Calculated properties

| Compound | Symmetry | System | Theory | Result |
|---|---|---|---|---|
| TmTa2Pt15Sn2 | P4/mmm | - | r2SCAN | density 19.00 g/cm³; energy above competing phases 10 meV/atom; states at Fermi level 0.17 per eV per atom |
| LiGaZrSn₂Ta₂O₁₃ | #4 | hydrogen interstitial | the study of a defect in HSE06 (with r2SCAN's lattice and size correction) | defect's donor level by HSE06, below the conduction-band bottom 0.74 eV; defect's acceptor level by HSE06, above the valence-band top 4.66 eV; defect's deepest level by HSE06, from the nearer band edge 0.74 eV; formation energy of interstitial H⁺ at the valence-band top, from H2 gas, by HSE06 -2.96 eV |
| LaDyO2Cl2 | Pmma | - | r2SCAN+rVV10 | formation energy -3.56 eV per atom |
| magnesium gallium telluride MgGa₂Te₄ | #7 | - | HSE06 | theoretical least direct gap 2.33 eV; theoretical band gap with spin-orbit coupling 1.85 eV |